DFT results

half-monolayer (2×1) phase of O in triply coordinated sites on Mo(110), surface Mo atom (bonded to 2 O and 10 Mo, and to S of the adsorbate; 1.1 Å below the adsorbate-free surface's top heavy atom) beside reacted EtSH (split into C2H5S (on Mo) and H (on Mo)), θ = 0.89 nm⁻²
functional: PBEsol ΔSCF on r2SCAN+rVV10 geometries
remark: its lab check passed, but had no case like this; other products may be lower
Mo 3d5/2 binding energy (referenced to the Fermi level, calibrated to one measured line): 228.28 eV
Mo 3d5/2 chemical shift referenced to the substrate's own Mo 3d5/2 line: 0.38 eV